Computed values

When MgNiF6 (space group R-3) is calculated with r2SCAN meta-GGA, the ε∞ (r2SCAN) is 2.98.

We ran r2SCAN meta-GGA on Tl2CdO2Cl4 (space group C2/m) and found that its ε∞ (r2SCAN) is 4.11.

We ran r2SCAN meta-GGA on BaTa2O3(AsO4)2 (space group R-3m) and found that its ε∞ (r2SCAN) is 3.60.

We ran r2SCAN meta-GGA on BiMgO5V (space group P21/c, monoclinic) and found that its ε∞ (r2SCAN) is 4.13.

When TlBF4 (space group Pnma) is calculated with r2SCAN meta-GGA, the ε∞ (r2SCAN) is 2.36.

We ran r2SCAN meta-GGA on dry ice (carbon dioxide) and found that its ε∞ (r2SCAN) is 1.94.

We ran r2SCAN meta-GGA on BeMoO4 (beryllium molybdate) (space group P3121, trigonal) and found that its ε∞ (r2SCAN) is 3.06.

When Sr3Sc2O5Br2 (space group I4/mmm) is calculated with r2SCAN meta-GGA, the ε∞ (r2SCAN) is 3.82.